Calculated properties

When Ir<sub>2</sub>In<sub>2</sub>Ga (Immm) is calculated with r2SCAN meta-GGA, the lightness in the CIE L*a*b* color space is 70, the a* is 6, the CIELAB yellow-blue coordinate b* is 7 and the CIELAB chroma C* is 9. We ran r2SCAN meta-GGA on Hf<sub>2</sub>MnAl (P4/mmm) and found that its interband ε<sub>2</sub> at 3 eV is 27 and its interband ε<sub>2</sub> at 5 eV is 11.